First-principles data

r²SCAN predicts that interstitial H in a stack of monoclinic HfO2(010) between TiN(001) electrodes (7.8 Å from the electrode's outer plane at interface 1, in the monoclinic HfO2, 9.4×10¹³ per cm²) (remark: one site in one model; only one void was searched; not checked against measurements) has a defect formation energy, E_F set by the metal electrode, μ from the total energy of the H2 molecule of 0.49 eV.